Calculated properties

At the r2SCAN+rVV10 level, triclinic NaGdBr₄ [P1̄] shows a Qox (first step, Na extraction) of 54 mAh/g and a Na capacity of the first reduction step of 27 mAh/g.

According to r2SCAN+rVV10, Na2LiGdBr6 [R3] has a Qox (first step, Na extraction) of 78 mAh/g and a Na capacity of the first reduction step of 19 mAh/g.